Calculated properties

Formula, Space group, Method, Result
Y3NiPd2, P21/m, r2SCAN meta-GGA, energy of formation -0.72 eV/atom
K6Cu2O5, C2/m, r2SCAN+U, volume 19.3 Å³/atom
Ag2ZnScF7, "Imm2, No. 44", r2SCAN meta-GGA, distance to the next valence band 0.00 eV
TaPd5Pt2, "Pbam, No. 55", r2SCAN meta-GGA, resistivity times mean free path along worst axis 20.3 ×10⁻¹⁶ Ω m²
Ag2RhBr6, "P-31m, No. 162", r2SCAN+rVV10, field gradient Vzz (Ag) 1.33 ×10²¹ V/m²; field gradient's asymmetry (Ag) 0.00; field gradient Vzz (Rh) 1.73 ×10²¹ V/m²; field gradient's asymmetry (Rh) 0.00; field gradient Vzz (Br) 28.9 ×10²¹ V/m²; field gradient's asymmetry (Br) 0.13
Pd8InSi2, "C2/m, No. 12", r2SCAN meta-GGA, permittivity at 633 nm (ε1) -7.6; permittivity at 633 nm (ε2) 15
La2Mn3Cu9P7, "P-6, No. 174", r2SCAN meta-GGA, log moment slope with log volume 0.39; hydrostatic bulk modulus 113 GPa
C7H2F4N2O, "P21/c, No. 14", HSE06 hybrid DFT, computed band gap 4.74 eV
GdY(PO4)2, "I-4m2, No. 119", r2SCAN meta-GGA, net moment 0.58 μB/atom
NH4VO3, "Pbcm, No. 57", r2SCAN+rVV10, electron density of states mass 7.4 m_e; effective density of conduction states at 300 K 5.1e+20 per cm³; distance to the next conduction band 0.00 eV; hole mass 3.7 m_e; hole density of states mass 7.2 m_e; effective density of valence states at 300 K 4.8e+20 per cm³
Y4MnOSe6, "P63mc, No. 186", r2SCAN meta-GGA, mean Bader charge (Y) 2.02 e; mean Bader charge (Mn) 1.12 e; mean Bader charge (O) -1.46 e; mean Bader charge (Se) -1.29 e
Cs2MnP2Se6, "P21/c, No. 14", r2SCAN+rVV10, largest spin moment within a sphere 4.42 μB; best other order less best altermagnet -6.2 meV per magnetic atom